Calculated properties

When cubic Y₂O₃ (110) on bcc W (110) is calculated with r²SCAN+rVV10 (remark: an idealized interface; this method failed its lab check), the inverse interface capacitance with both electronic and lattice screening is -0.1 m²/F and the ΔEOT (relaxed ions) is 0.0 Å.
When orthorhombic Ca₃AsN (100) on cubic AlAs (110) is calculated with r²SCAN+rVV10, the work of separation per unit area is 1.51 J m⁻², the shortest nearest-neighbour distance across the interface is 1.81 Å and the interfacial dipole shift is -3.30 eV.
When hexagonal Hf₅Si₃ (10-10) on tetragonal MgAs₄ (100) is calculated with r²SCAN+rVV10, the shortest nearest-neighbour distance across the interface is 2.34 Å and the interfacial dipole shift is -0.71 eV.
When amorphous In0.7Ti0.3O1.65 on GaN is calculated with r²SCAN with hybrid band edges (remark: a learned potential made the glass), the valence-band offset ΔEv (barrier for holes from GaN into In₀.₇Ti₀.₃O₁.₆₅) is 1.113 eV.
When rhombohedral InSe (0001) on trigonal Nd₂O₂Se (0001) is calculated with r²SCAN+rVV10 with HSE06 band edges (remark: 4f levels left out), the valence band offset (InSe relative to Nd₂O₂Se) is -1.03 eV and the conduction band offset (InSe relative to Nd₂O₂Se) is -2.89 eV.
When the Ni₂Ga₃/6H-SiC (000-1) metal-semiconductor junction is calculated with r²SCAN, the specific interface energy γi is 2.07 J m⁻².
We ran HSE06 + spin-orbit coupling on AlGaP (Al fraction 0.0625)/AlAsP (P fraction 0.9375), pseudomorphic on Al₀.₆₂₅Ga₀.₃₇₅P(001) and found that its conduction band offset (AlAs₀.₀₆₂₅P₀.₉₃₇₅ relative to Al₀.₀₆₂₅Ga₀.₉₃₇₅P) is -0.537 eV, its valence band offset (Al₀.₀₆₂₅Ga₀.₉₃₇₅P relative to AlAs₀.₀₆₂₅P₀.₉₃₇₅) is 0.513 eV, its computed Eg(Al₀.₀₆₂₅Ga₀.₉₃₇₅P) is 2.191 eV and its computed Eg(AlAs₀.₀₆₂₅P₀.₉₃₇₅) is 2.167 eV.
When β-(Al₀.₇₅Ga₀.₂₅)₂O₃/β-Al₁.₂₅In₀.₂₅Ga₀.₅O₃, pseudomorphic on β-Al₁.₂₅In₀.₂₅Ga₀.₅O₃(001) is calculated with a dielectric-dependent hybrid + spin-orbit coupling, the conduction band offset (β-Al1.25In0.25Ga0.5O3 relative to β-(Al0.75Ga0.25)2O3) is -0.621 eV, the computed Eg(β-(Al0.75Ga0.25)2O3) is 6.751 eV and the computed Eg(β-Al₁.₂₅In₀.₂₅Ga₀.₅O₃) is 5.997 eV.
We ran r²SCAN+rVV10 on α-GaGeTe (0001) on monoclinic HfS₃ (001) and found that its work of separation per unit area is 0.28 J m⁻², its shortest nearest-neighbour distance across the interface is 3.77 Å and its interfacial dipole shift is -0.05 eV.
We ran r²SCAN on H as an interstitial at the interface of SiO2 on Si0.5Ge0.5(001) (1.62×10¹⁴ per cm²) (remark: another sort of site lies lower; a nearly equal site gives another shift; energies inside the oxide are probably several eV too high; an idealized interface; this method failed its lab check) and found that its energy difference, bulk interstitial in Si₀.₅Ge₀.₅ minus principal interface site is 0.32 eV, its interstitial site energy at the interface, referenced to the main interface site is 0.00 eV, its relative energy of the impurity substituting for O at the interface, referenced to the main interface site is -0.46 eV, its energy at the O site in bulk SiO₂ relative to the main interface site is 0.74 eV and its energy difference, bulk interstitial in SiO₂ minus principal interface site is 0.89 eV.
When tetragonal SnO (001) on trigonal Ag₂BaS₂ (0001) is calculated with r²SCAN+rVV10, the work of separation per unit area is 0.63 J m⁻², the shortest nearest-neighbour distance across the interface is 2.69 Å and the interfacial dipole shift is -0.80 eV.
We ran r²SCAN+rVV10 with HSE06 band edges on F-43m ZnS(110) on P-4m2 InGaP2(001) [zincblende (100)] and found that its valence band offset (ZnS relative to InGaP₂) is -0.87 eV and its conduction band offset (ZnS relative to InGaP₂) is 0.76 eV.
When crystalline Al₃Re in contact with a-HfO₂, interfacial oxygen 4.5 nm⁻² is calculated with r²SCAN (remark: a learned potential made the glass), the vacuum work function of the separated metal slab is 4.292 eV and the unrelaxed Wad is 2.987 J m⁻².
When cubic RuAl (111) deposited on tetragonal TlInTe₂ (100) is calculated with r²SCAN+rVV10 with HSE06 band edges (remark: this method failed a lab check: a barrier's change between two metals on one substrate), the n-SBH is 0.50 eV and the p-SBH is 0.42 eV.
When trigonal BaMg₂P₂ (0001) on cubic CdSe (111)A is calculated with r²SCAN+rVV10, the work of separation per unit area is 1.14 J m⁻², the shortest nearest-neighbour distance across the interface is 2.66 Å and the interfacial dipole shift is -0.66 eV.
When orthorhombic PtSi (101) deposited on cubic SiGe (110) is calculated with r²SCAN+rVV10 with HSE06 band edges (remark: this method failed a lab check: a barrier's change between two metals on one substrate), the n-SBH is 0.87 eV and the p-SBH is 0.14 eV.